DFT results

compound	symmetry	method	result
tetragonal BaHfOS₂	P4/mmm	r2SCAN	S 3p orbital occupancy per atom 5.0; S 3p-band center vs. VBM (occupied states) -1.72 eV
triclinic cadmium orthoborate (Cd₃(BO₃)₂)	P1̄	r2SCAN	elastic constant C45 -8.9 GPa; elastic constant C46 -5.0 GPa; elastic constant C56 4.7 GPa
monoclinic thallium actinium scandium selenide Tl₃AcSc₂Se₆	C2/m	r2SCAN+rVV10	Bader partial charge averaged over Tl sites 0.56 e; Bader partial charge averaged over Sc sites 1.81 e; Bader partial charge averaged over Ac sites 1.98 e; Bader partial charge averaged over Se sites -1.21 e
tetragonal zirconium iron antimonide Zr₅FeSb₂	I4/mcm	r2SCAN	m(Fe) 2.77 Bohr magnetons
Cs3I2Cl	P-3m1	r2SCAN+SOC	VB spin splitting 0.00 meV; VB spin-splitting coefficient α 0.00 eV Å; energy separation of the spin-split conduction bands 0.00 meV; linear spin-splitting coefficient of the conduction band 0.00 eV Å
hexagonal strontium magnesium hydride Sr₃MgH₈	P6₃mc	r2SCAN	V_zz(Sr) 2.93 ×10²¹ V/m²; quadrupole asymmetry parameter for strontium 0.97; modulus of the strontium nuclear quadrupole coupling e²Qq/h 21.6 MHz; highest Sr NQR frequency 3.31 MHz; V_zz(Mg) -0.50 ×10²¹ V/m²; quadrupole asymmetry parameter for magnesium 0.00
hexagonal intermetallic SrAu₂Zn₃	P6/mmm	r2SCAN	E_form -0.46 eV atom⁻¹
orthorhombic sodium radium chloride Na₂RaCl₄	Cmcm	r2SCAN+rVV10	E above hull 52 meV per atom; atomization energy per atom 3.76 eV atom⁻¹; volumetric mass density 3.71 g/cc; E_form (SOC) -2.447 eV atom⁻¹